r²SCAN run on Co2IrPd5Pt2 [No. 123] finished: energy above the lowest-energy combination of other phases = 70 meV atom⁻¹
r²SCAN run on Pd2PtCu4 [No. 166] finished: energy above the lowest-energy combination of other phases = 73 meV atom⁻¹
r²SCAN run on LiMg4RhF12 [No. 109] finished: energy above the lowest-energy combination of other phases = 33 meV atom⁻¹
r2SCAN+rVV10 run on Co3Bi2S2 [No. 199] (remark: with spin-orbit coupling) finished: energy above the lowest-energy combination of other phases = 149 meV atom⁻¹
r²SCAN run on Hf9C4N6 [No. 2] finished: energy above the lowest-energy combination of other phases = 27 meV atom⁻¹, cohesive energy per atom = 7.70 eV per atom
r²SCAN run on Fe2Co2GaTe [No. 174] finished: energy above the lowest-energy combination of other phases = 325 meV atom⁻¹, DOS(E_F) = 0.30 per eV per atom
r²SCAN run on AgAu2Al3O6 [No. 12] finished: energy above the lowest-energy combination of other phases = 0 meV atom⁻¹
r²SCAN run on LaTh2Ru3 [No. 13] (remark: with spin-orbit coupling) finished: energy above the lowest-energy combination of other phases = 52 meV atom⁻¹
r2SCAN+rVV10 run on PbVO3(OH) [No. 2] finished: energy above the lowest-energy combination of other phases = 28 meV atom⁻¹
r²SCAN run on Ni18ZnGa11Al6 [No. 6] finished: energy above the lowest-energy combination of other phases = 20 meV atom⁻¹, DOS(E_F) = 0.40 per eV per atom
r²SCAN run on Ho2ScHfRe6Os2 [No. 156] finished: energy above the lowest-energy combination of other phases = 31 meV atom⁻¹
r²SCAN run on KCuU2V2O12 [No. 14] finished: energy above the lowest-energy combination of other phases = 29 meV atom⁻¹
r²SCAN run on MnAs (manganese arsenide) [No. 225] finished: energy above the lowest-energy combination of other phases = 49 meV atom⁻¹, DOS(E_F) = 0.30 per eV per atom
r²SCAN run on NaLi5O3 [P4/nmm] finished: energy above the lowest-energy combination of other phases = 7 meV atom⁻¹
r2SCAN+rVV10 run on RbAt (rubidium astatide) [No. 221] finished: energy above the lowest-energy combination of other phases = -256 meV atom⁻¹
r²SCAN run on Ta41Si23 [P422] (remark: with spin-orbit coupling) finished: energy above the lowest-energy combination of other phases = 32 meV atom⁻¹
r²SCAN run on Ca4LaIr2ICl [No. 140] finished: energy above the lowest-energy combination of other phases = 75 meV atom⁻¹
r²SCAN run on ZrFe2Si2 [No. 139] finished: energy above the lowest-energy combination of other phases = -11 meV atom⁻¹
r²SCAN run on Li3Y7Ge2S8 [No. 1] finished: energy above the lowest-energy combination of other phases = 55 meV atom⁻¹
r²SCAN run on Ti4Ge3 [No. 220] finished: energy above the lowest-energy combination of other phases = 72 meV atom⁻¹, DOS(E_F) = 0.83 per eV per atom
HSE run on YAuO2 [R-3m] (remark: with spin-orbit coupling) finished: energy above the lowest-energy combination of other phases = 46 meV atom⁻¹
r²SCAN run on Sc2Zr5GeSe14 [No. 2] finished: energy above the lowest-energy combination of other phases = 30 meV atom⁻¹
r2SCAN+rVV10 run on Na2TaNbTe4 [No. 187] (remark: with spin-orbit coupling) finished: energy above the lowest-energy combination of other phases = 32 meV atom⁻¹
r²SCAN run on Cs3CuU4V4O24 [No. 1] finished: energy above the lowest-energy combination of other phases = 19 meV atom⁻¹